DFT results

| compound | symmetry | case | functional | remark | result |
|---|---|---|---|---|---|
| Sn2Si5 | C2/m | (100) face, film thickness: 16.4 Å, termination: H | r2SCAN+rVV10 | - | calculated lowest direct band-gap energy E_dir 0.482 eV |
| MgCd4Se5 | I-4 | - | PBEsol | without LO-TO splitting | highest Γ-point phonon frequency 272 cm^-1 |
| LiNbO3-type ZnTiO3 | R3c | As substituting for O, 1 in 24 | SCAN+rVV10 | - | net spin magnetization integrated over the cell 1 μ_B; maximum atom-resolved spin moment 0.343 μ_B |
| MnP-type NiGe | - | (110) face, 5.8-Å-thick slab | r2SCAN | - | density of states within about 0.2 eV of the Fermi energy 0.524 states/eV per atom |
| TiVO4 | Pmma | - | SevenNet-0 (machine-learned potential) | without LO-TO splitting | highest Γ-point phonon frequency 571 cm^-1 |
| Nb4VC2N3 | P3m1 | Fe_V, 1/4 substitution | HSE06 | - | substitution energy 3.16 eV |
| LaYS3 | P21/m | (001) surface, 15.6 Å film | r2SCAN+SOC | doubtful: it includes the strain energy of another functional's geometry | surface energy 0.67 J/m^2 |
| LaAg6Al6 | C2/m | - | PBEsol | - | density of states within about 0.4 eV of the Fermi energy 0.320 states/eV per atom |
| HfNb2Sb | Cmcm | - | LDA (VWN) | - | density of states within about 0.4 eV of the Fermi energy 0.744 states/eV per atom |
| La2SeS3 | Pc | - | r2SCANh | doubtful: it includes the strain energy of another functional's geometry | ΔH_mix relative to LaSe2 (P21/c) and LaS2 (P21/c) 2.114 meV/atom |
| Pb2Sn2S3Se | P4mm | (110) surface, 11.7 Å film | r2SCAN | - | CBM depth below vacuum 3.06 eV |
| BeCd3Te4 | I-42m | Ga_Cd (site 1 of 2), 1/15 substitution | PBEsol+D3(BJ) | doubtful | net spin magnetization integrated over the cell 0.164 μ_B; maximum atom-resolved spin moment 0.030 μ_B |